DFT results

We ran r²SCAN+rVV10 with HSE06 band edges on CaCl2 (110) on a CaHBr (001) substrate and found that its valence band offset of CaCl2 with respect to CaHBr is -1.11 eV and its conduction band offset of CaCl2 with respect to CaHBr is 0.784 eV.
We ran r²SCAN+rVV10 with HSE06 band edges on In4Sn3O12 (001) on a NaYS2 (0001) substrate and found that its valence band offset of In4Sn3O12 with respect to NaYS2 is -1.92 eV and its conduction band offset of In4Sn3O12 with respect to NaYS2 is -2.32 eV.